r²SCAN run on MgRu4Os2Al2Si7 [P-1], (10-1) surface (remark: about 0.7 eV more on a face of like energy) finished: IE (semilocal DFT) = 3.48 eV, electron affinity at the semilocal level = 3.15 eV
r2SCAN+rVV10 run on Cd₃ClHHg₂O₅(001) slab [#12] finished: IE (semilocal DFT) = 7.95 eV, electron affinity at the semilocal level = 6.76 eV
r2SCAN+rVV10 run on AcPS(001) slab [#62] (remark: about 1.5 eV less on a face of like energy) finished: IE (semilocal DFT) = 4.82 eV, electron affinity at the semilocal level = 4.26 eV
r2SCAN+rVV10 run on CdClHO(101̄0) slab [#186], atoms: as cut finished: IE (semilocal DFT) = 7.88 eV, electron affinity at the semilocal level = 4.79 eV
r²SCAN run on 2H-CuO₂Y(101̄0) slab [#194] finished: IE (semilocal DFT) = 5.06 eV, electron affinity at the semilocal level = 2.10 eV
r2SCAN+rVV10 run on As₂MgO₆(101̄2) slab [#162] finished: IE (semilocal DFT) = 8.39 eV, electron affinity at the semilocal level = 4.32 eV
r2SCAN+rVV10 run on BaCs₂O₂(0001) slab [#166] finished: IE (semilocal DFT) = 1.60 eV, electron affinity at the semilocal level = -0.06 eV
r²SCAN run on CaO₄Sc₂(001) slab [#62] finished: IE (semilocal DFT) = 6.11 eV, electron affinity at the semilocal level = 2.08 eV
r2SCAN+rVV10 run on AgNaO₄Sc₂(011̄2) slab [#164], against: InP finished: IE (semilocal DFT) = 5.14 eV, electron affinity at the semilocal level = 1.94 eV
r2SCAN+rVV10 run on Ge₂SSe₃(101) slab [#24] (remark: about 1.1 eV less on a face of like energy) finished: IE (semilocal DFT) = 6.34 eV, electron affinity at the semilocal level = 5.26 eV
r²SCAN run on Al₅Ba₂LiMg₂N₈(011̄) slab [#2] finished: IE (semilocal DFT) = 2.47 eV, electron affinity at the semilocal level = -0.36 eV
r2SCAN+rVV10 run on Ni₂O₇V₂(0001) slab [#147], against: GaN finished: IE (semilocal DFT) = 8.79 eV, electron affinity at the semilocal level = 7.63 eV
r2SCAN+rVV10 run on O₈TlV₃(100) slab [#11] finished: IE (semilocal DFT) = 6.62 eV, electron affinity at the semilocal level = 4.85 eV